crystal, case, method, remark, mean length of the stretching bonds [Å], Cartesian force constant between the bond's two atoms (along the bond) [eV/Å²], share of the named motion in the band [%]
(101)-oriented alpha-cristobalite SiO2 with 4.9 Q3 Si-OH surface sites per nm², "band of the N-C stretch of CH3 bonded to N (one mode per cell) at the reacting site after the step O-HfCl3* + MeNH2 → O-HfCl2(NHMe)* + HCl (earlier: HfCl4 binds at O-H and loses Cl as HCl), 1.6 nm² cell", r2SCAN+rVV10, the product may have lower forms, 1.470, 19.0, 73